{"compound": "RbAs", "space_group": "P212121", "method": "r2SCAN+rVV10", "total magnetic moment per atom [Bohr magnetons per atom]": 0.0}
{"compound": "WAl", "space_group": "Pm-3m", "method": "DFT-r2SCAN", "remark": "the magnetic order is undecided", "total magnetic moment per atom [Bohr magnetons per atom]": 0.0}
{"compound": "Cs2U3O8(TeO3)2", "space_group": "P-1", "method": "DFT-r2SCAN", "total magnetic moment per atom [Bohr magnetons per atom]": 0.0}
{"compound": "CuV2(PO4)3", "space_group": "R-3c", "method": "r2SCAN+U", "total magnetic moment per atom [Bohr magnetons per atom]": 0.0}
{"compound": "BiSb2Te3", "space_group": "P-3m1", "method": "rev-vdW-DF2", "total magnetic moment per atom [Bohr magnetons per atom]": 0.0}
{"compound": "Y4PtAg3", "space_group": "Im-3m", "method": "DFT-r2SCAN", "total magnetic moment per atom [Bohr magnetons per atom]": 0.0}
{"compound": "Nb3SbTe3", "space_group": "P63/m", "method": "DFT-r2SCAN", "total magnetic moment per atom [Bohr magnetons per atom]": 0.0}
{"compound": "Sc2Zr3N4", "space_group": "C2/m", "method": "DFT-r2SCAN", "total magnetic moment per atom [Bohr magnetons per atom]": 0.0}
{"compound": "CaPbTe2", "space_group": "R-3m", "method": "DFT-r2SCAN", "total magnetic moment per atom [Bohr magnetons per atom]": 0.0}
{"compound": "Mg2Ga4Si5O18", "space_group": "Cccm", "method": "DFT-r2SCAN", "total magnetic moment per atom [Bohr magnetons per atom]": 0.0}
{"compound": "Sc3AsTe2", "space_group": "C2/m", "method": "DFT-r2SCAN", "total magnetic moment per atom [Bohr magnetons per atom]": 0.0}
{"compound": "Sm2NiCoO6", "space_group": "P21/c", "method": "r2SCAN+U", "remark": "4f moments left out", "total magnetic moment per atom [Bohr magnetons per atom]": 0.3}
{"compound": "NbCoGe", "space_group": "F-43m", "method": "DFT-r2SCAN", "total magnetic moment per atom [Bohr magnetons per atom]": 0.0}
{"compound": "CuAs", "space_group": "P63/mmc", "method": "DFT-r2SCAN", "total magnetic moment per atom [Bohr magnetons per atom]": 0.0}
{"compound": "Ca2NiRh4B4", "space_group": "Fmmm", "method": "DFT-r2SCAN", "total magnetic moment per atom [Bohr magnetons per atom]": 0.0}
{"compound": "CuInSnSe4", "space_group": "I-4", "method": "DFT-r2SCAN", "total magnetic moment per atom [Bohr magnetons per atom]": 0.0}